| Crystal | Space group | System | Method | Remark | Result |
|---|---|---|---|---|---|
| SnCl4 on Ru(0001) with one hcp-hollow O per four surface Ru atoms in a (2×2) arrangement | - | coverage 0.99 per nm², reacted: split into SnCl3 (on O and Ru) and Cl (on Ru), 1 Sn-Cl bond opened | r²SCAN+rVV10 | - | Bader net charge of the original adsorbate -0.86 e; Δφ upon adsorption -0.38 eV |
| wurtzite-structure AlN with 33.3% of its cation sites occupied by Sb | - | fully relaxed, single Al32Sb16N48 SQS, single domain | LDA | not checked against measurements; the gap is narrow, which makes responses unsure | elastic modulus C11 238 GPa; elastic modulus C12 100 GPa; elastic modulus C13 85 GPa; elastic modulus C33 261 GPa; elastic modulus C44 70 GPa |
| CH3C(O)CHC(O)CH2O(ads) on Cu(111) | - | - | r²SCAN+rVV10//rev-vdW-DF2 | the same calculation in rev-vdW-DF2 missed its lab check | formation energy E_f with respect to gaseous CH4, H2O and H2 6.43 eV |
| non-crystalline In–Ga–Zn oxide with [In]:[Ga]:[Zn] = 1:1:2 | - | Zn atom (bonded to 4 O; 3.41 Å from the defect) at interstitial H (charge -1; as H on metal; nearest metals Zn at 1.7 Å, Zn at 1.7 Å, Zn at 2.7 Å, In at 2.9 Å and Zn at 3.0 Å) | LAK on r²SCAN geometries | such values missed their lab check; a learned potential made the glass; usually not the lowest form at this charge | C_Q(⁶⁷Zn) 27.0 MHz |
| Si(100)-(2×1)-H with singly H-terminated dimer atoms | - | reaction Si-H* + Hf(MeCp)2Me(OMe) → Si-Hf(MeCp)2(OMe)* + CH4 (ligand exchange on a hydrogen-ended surface), A = 1.18 nm² per surface cell | r²SCAN+rVV10 | - | product-state bond length of the newly formed Hf–Si bond 2.87 Å |
| reaction 2 AlH3(N(CH3)3)(g) + MoO2Cl2(g) → Mo(s) + 2 AlCl(g) + N(CH3)3(g) + HCN(g) + 2 CO(g) + 7 H2(g) | - | - | optB88-vdW//rev-vdW-DF2 | this method missed its lab check, putting depositions too far uphill | reaction energy (electronic) 7.44 eV; thermodynamic driving force as ΔG of reaction at 200 °C, each gas at 1 bar -0.13 eV; thermodynamic driving force as ΔG of reaction at 300 °C, each gas at 1 bar -1.47 eV; thermodynamic driving force as ΔG of reaction at 400 °C, each gas at 1 bar -2.81 eV |
| 3.0×10²¹ cm⁻³ Ga-doped SiC (polytype 4H, P63mc, Si-site dopant fraction 6.25%) | - | neutral dopant in a periodic supercell, hexagonal site with 4 C neighbors, undoped r2SCAN lattice parameters, 3m site symmetry, without SOC | r2SCAN | not checked against measurements; another form is close in energy, and other methods may prefer it; its carriers are neither clearly free nor bound | band velocity relative to the undoped band's (corrected for the array's band folding, valence band, at the level that one hole per dopant would reach) 0.87; fraction of spectral weight preserved in the unfolded valence band at the energy that one hole per impurity atom would reach 58 %; share of the band on Ga (valence band, at the level that one hole per dopant would reach) 13 %; share of the band on the replaced atom before doping (valence band, at the level that one hole per dopant would reach) 1.7 % |
| carborundum | P6_3mc | prism-plane stacking fault with (11-20) fault plane, 1/2[1-101] translation across the fault plane | LDA on r²SCAN geometries | not checked against measurements | fault energy per unit area 1419 mJ/m² |
| NiCp2 adsorbed on bare α-Al2O3(0001) | - | molecularly adsorbed at 0.73 per nm² | RPBE-D3//r²SCAN+rVV10 | not checked against measurements; partly dissociated, with a bond stretched by over 18% | adsorption energy, negative when adsorption is favourable -1.84 eV |
| slab model of the orthorhombic Pbcn Hf0.5Zr0.5O2 (010) surface (free-standing, 6 cation layers) | - | orientation given in the axes of a 4.9 × 5.7 × 5.2 Å cell, Hf planes alternating with Zr planes, 2 H2O per surface, in-plane cell area 26 Å² | PBEsol on r²SCAN+rVV10 geometries | the same calculation in r2SCAN+rVV10 missed its lab check; it may have no barrier to the lower form; only metastable | surface energy per unit area (mean of both faces, relative to the crystal and free H2O at 0 K) -0.19 J/m2; energy of adsorption on the initially bare film, per H2O (negative when energetically favoured) -1.216 eV |
| D022 NbPd3 | I4/mmm | - | TASK | not checked against measurements | areal ballistic conductance for transport normal to the (001) plane 0.442 ×10¹⁵ S/m²; areal ballistic conductance for transport normal to the (100) plane 0.608 ×10¹⁵ S/m²; areal ballistic conductance for transport normal to the (110) plane 0.654 ×10¹⁵ S/m²; areal ballistic conductance for transport normal to the (101) plane 0.577 ×10¹⁵ S/m²; areal ballistic conductance for transport normal to the (111) plane 0.632 ×10¹⁵ S/m²; mean ballistic G/A, averaged over all planes 0.570 ×10¹⁵ S/m² |
| thermal ALD of rhodium on Rh(111) with (acetylacetonato)(1,5-cyclooctadiene)rhodium, CH3CH2I and H2 pulsed in that order | - | doses: 10 Pa for 2 s then 100 Pa for 10 s then 100 Pa for 10 s, with 5 s purges, acac: acetylacetonate, cod: 1,5-cyclooctadiene | a mean-field microkinetic model on optB88-vdW//rev-vdW-DF2 (worse than guessing on published processes) | this model missed its lab check; the model has no sink for the precursor's carbon, so any that stays limits growth; no growth of Rh, with solid C favoured; that may be false, as this functional puts deposition too far uphill; not yet steady | net growth per cycle of rhodium at a deposition temperature of 100 °C 0.0061 atoms/nm² |
| Se-site-doped 2H-MoSe2 (P63/mmc) with an atomic ratio P/(Se + P) of 2.08% (6.7×10²⁰ cm⁻³) | - | bulk layered material, ordered neutral dopants, lattice constants fixed at pristine r2SCAN+rVV10 values, SOC neglected | TASK on r²SCAN+rVV10 geometries | not checked against measurements | number of delocalised holes introduced per dopant 1 |
| Ta4N3 | I4/mmm | Cu migration by the vacancy mechanism, an ordered alloy, on Ta's site, paired with a vacancy of Ta | optB86b-vdW on r²SCAN geometries | not checked against measurements; activation energies built on it missed their lab check | in-plane migration barrier, (001) plane 4.11 eV; upper-bound activation energy for migration in three dimensions 4.72 eV; E_saddle,max (solute hops) − E_min (solute–vacancy pair) 1.15 eV |
| extra gallium atom in organosilicate glass (SiCOH) in which every Si bears one methyl group | - | q = +1, average of the lowest-energy sites of the cells | r2SCAN | the glass is a bond-switching model | Bader partial charge of gallium 0.82 e; M_tot 0 μB |
| Ge-substituted Pca2₁ Hf0.5Zr0.5O2, 6.25% of cation sites | - | (001) epitaxial film, +2% biaxial strain, alloy modeled by one Hf15Zr15Ge2O64 SQS | r²SCAN+rVV10 | - | Q_Bader(Ge), mean 2.51 e; Q_Bader(Hf), mean 2.73 e; Q_Bader(Zr), mean 2.69 e; Q_Bader(O), mean -1.35 e |
| Ir(111)-(2×2)-O (θ = 1/4, fcc sites) | - | O atom (in C5MoO5; bonded to C and Mo; one of 2 alike) of reacted Mo(CO)6 (split into C5MoO5 (on Ir and O) and CO (on Ir)), coverage 0.98 × 10¹⁴ cm⁻² | RPBE ΔSCF on r²SCAN+rVV10 geometries | its lab check passed, but had no case like this; other products may be lower | binding energy Eb of the oxygen 1s level with respect to the Fermi energy after calibration to one experimental line 530.94 eV |
| amorphous InGaZnO4 of low density (4.75 g/cm³) | - | H atom (of a hydroxyl; nearest O at 0.996 and 1.74 Å; its O has Zn at 2.12 Å (which has 4 O), Zn at 2.13 Å (4 O), In at 2.21 Å (6 O)) at interstitial H (charge +1; as a hydroxyl; nearest metals Zn at 2.5 Å, In at 2.6 Å, Zn at 2.6 Å, In at 2.8 Å and In at 3.0 Å) | LAK on r²SCAN geometries | such values missed their lab check, which had only other elements; a learned potential made the glass | electric quadrupole coupling constant C_Q of the ²H nucleus 0.202 MHz; quadrupolar asymmetry parameter ηQ 0.06 |
| a-SiO2 slab with 4.1 surface OH per nm² | - | reaction [C11H19O2]* + Ru(EtCp)2 → EtCp* + [C11H19O2]Ru(EtCp)* (Ru(EtCp)2 = bis(ethylcyclopentadienyl)ruthenium) at a full inhibitor layer of 2,2,6,6-tetramethyl-3,5-heptanedione (enol) (bound by Hthd + OH* → C11H19O2* + H2O; 1.4 per nm²), less one molecule per cell,, A = 1.45 nm² per cell | HSE06-D3(BJ)//r²SCAN+rVV10 | not checked against measurements; from a constrained structure, not a true saddle; one patch of a glass that a learned potential made; the slab has a lower form | ETS relative to the separated reactants 5.89 eV; ETS − EIS, with the adsorbed state as initial state (IS) 6.97 eV |
| indium aluminum arsenide (In3AlAs4) | P-43m | Sn at the In position (SnIn), ordered alloy, elemental reference states for all atomic chemical potentials | HSE06 | not checked against measurements | E_form (EF at midgap) 0.36 eV; stable charge state q at midgap EF 1 e; defect formation energy ΔHD,q (q = +1, EF = EV) -0.15 eV |
| rock-salt MgO with 12 Be for Mg in 16 formula units | - | lowest arrangement found, stress-free, space group I4132, pseudocubic axes a ≤ b ≤ c | LDA | not checked against measurements; the rock-salt cell is probably only metastable; the structure is a saddle, not a minimum | unit-cell dimension a 3.753 Å; lattice parameter b 3.753 Å; c 3.753 Å; volume per formula unit 13.21 Å3 |
| isolated slab with 6 metal-atom layers built from bulk P21/c HfO2 in the (001) orientation | - | HCl coverage of 1 per 26 Å² on each side | r²SCAN on r²SCAN+rVV10 geometries | not checked against measurements; sensitive to the arrangement of H | magnitude of the vacuum potential step across the slab 0.00 eV |
| pair of neutral H and Sr atoms in vacuum | - | lowest state found, impact parameter b = 0, vs. Ecm | scalar-relativistic r²SCAN | not checked against measurements | r_min(E = 1 eV) 1.411 Å; r_min(E = 3 eV) 1.279 Å; r_min(E = 10 eV) 1.033 Å; r_min(E = 30 eV) 0.770 Å; r_min(E = 100 eV) 0.516 Å; r_min(E = 300 eV) 0.3203 Å |
| wurtzite zinc monoxide | - | C at the O position (CO), under the most favourable growth conditions for the dopant, Δμ_C = 0 eV and Δμ_O = -3.28 eV relative to the elemental phases | r²SCAN with HSE06 band edges | an unsure finite-size correction; not checked against measurements | defect formation energy ΔHD,q (q = +4, EF = EV) 0.18 eV; defect formation energy ΔHD,q (q = +3, EF = EV) 0.60 eV |